| Formula | Space group | Case | Method | Remark | Result | lab value |
|---|---|---|---|---|---|---|
| tetragonal Ta | P4₂/mnm | - | r2SCAN meta-GGA | - | α_a (300 K) 3.9 10⁻⁶/K; axial thermal expansivity (1/b)(db/dT) at 300 K 3.9 10⁻⁶/K; α_c(300 K) 8.2 10⁻⁶/K | Ta (bcc, Im-3m): linear thermal expansion coefficient = 6.55 10⁻⁶/K (273 to 373 K), linear thermal expansion coefficient = 6.6 10⁻⁶/K |
| ZnAs2O4 | P42/mbc | at 300 K | r2SCAN meta-GGA | - | phonon frequency below which 50% of the heat is carried 46 cm⁻¹; phonon frequency below which 90% of the heat is carried 273 cm⁻¹ | - |
| cobalt platinum oxide (CoPt₃O₈) | R-3m | absolute temperature 600 K | r2SCAN+rVV10 | - | median speed of heat-carrying phonons along the highest-κ direction 3.0 km s⁻¹; median lifetime of the phonons responsible for heat conduction along the easiest heat-flow direction 18 ps | - |
| ZnIrF6 | R-3 | - | r2SCAN meta-GGA | without LO-TO splitting | top zone-centre optical mode 637 cm⁻¹ | - |
| rubidium zinc phosphide (RbZn₄P₃) | P4/mmm | - | HSE06 with spin–orbit coupling | - | intrinsic carrier concentration n_i at T = 600 K 7e+15 cm⁻³; intrinsic carrier concentration n_i at T = 900 K 2.8e+17 cm⁻³ | - |
| Ca₄P₆O₁₉ | P-1 | - | r2SCAN meta-GGA | - | Fröhlich α (electrons) 3.25; e⁻ polaron binding energy 186 meV; electron effective mass including polaronic renormalisation 1.1 m_0; valence-band Fröhlich constant 23.4; average longitudinal optical (LO) phonon energy 55 meV | - |
| NH4FeBr3 | P1 | - | r2SCAN+U+rVV10 | - | gravimetric heat capacity at constant volume (298 K) 0.463 J g⁻¹ K⁻¹ | - |
| SrLa3VO8 | Cmcm | - | HSE06 hybrid DFT | - | optical dielectric constant 3.68; refractive index 1.92; optical anisotropy Δn 0.056; R (below E_g) 0.099; electronic part of the polarisability (α_el) 23.8 Å³ per formula unit | - |
| RbBe₂(BO₃)F₂ | R-3c | - | r2SCAN meta-GGA | - | average vibrational frequency of the rubidium atoms 79 cm⁻¹; average vibrational frequency of the beryllium atoms 704 cm⁻¹; average vibrational frequency of the boron atoms 939 cm⁻¹; average vibrational frequency of the oxygen atoms 571 cm⁻¹; average vibrational frequency of the fluorine atoms 276 cm⁻¹ | - |
| rubidium palladium selenide (Rb₂PdSe₂) | Immm | absolute temperature 300 K | r2SCAN+rVV10 | - | lattice thermal conductivity along the a axis within a single 100 nm grain 3.2 W m-1 K-1; intragrain lattice thermal conductivity along b for a grain size of 100 nm 1.2 W m-1 K-1; lattice thermal conductivity along the c axis within a single 100 nm grain 1.1 W m-1 K-1 | - |
| Ti(TeO₃)₂ | P2₁/c | p-type carriers | r2SCAN with spin–orbit coupling | - | (S²σ/τ)_max at T = 300 K 18 ×10¹⁰ W/(m K² s); (S²σ/τ)_max at T = 600 K 32 ×10¹⁰ W/(m K² s); (S²σ/τ)_max at T = 900 K 35 ×10¹⁰ W/(m K² s) | - |
| zirconium platinum antimonide (Zr₃Pt₄Sb₄) | I-42m | absolute temperature 300 K | r2SCAN meta-GGA | - | lattice thermal conductivity along the a axis 8.1 W m-1 K-1; κ_L along b 8.1 W m-1 K-1; κ_lat (c axis) 7.6 W m-1 K-1 | - |
| indium gallium aluminum telluride (In₂GaAlTe₄) | C2 | p-type carriers | HSE06 with spin–orbit coupling | - | (S²σ/τ)_max at T = 300 K 12 ×10¹⁰ W/(m K² s); (S²σ/τ)_max at T = 600 K 29 ×10¹⁰ W/(m K² s); (S²σ/τ)_max at T = 900 K 51 ×10¹⁰ W/(m K² s) | - |
| AgCd2AlO4 | I-42m | at 300 K | r2SCAN meta-GGA | - | third-order force as a percentage of the second-order force for classical thermal displacements 21; 4ph percentage of the scattering rate of heat-carrying modes 37; 100 × κ_C/(κ_P + κ_C) 21 | - |
| InAlN2 | I-42d | electrons | r2SCAN with spin–orbit coupling | - | (S²σ/τ)_max at T = 300 K 1.8 ×10¹⁰ W/(m K² s); (S²σ/τ)_max at T = 600 K 5.0 ×10¹⁰ W/(m K² s); (S²σ/τ)_max at T = 900 K 9.0 ×10¹⁰ W/(m K² s) | - |
| 3R-AgAlO₂ | - | negative charge carriers (e⁻) | r2SCAN with spin–orbit coupling | - | thermoelectric power at 900 K and a carrier density of 1e+18 cm⁻³ -590 μV/K; thermoelectric power at 900 K and a carrier density of 1e+19 cm⁻³ -393 μV/K; thermoelectric power at 900 K and a carrier density of 1e+20 cm⁻³ -206 μV/K; thermoelectric power at 900 K and a carrier density of 1e+21 cm⁻³ -72 μV/K | - |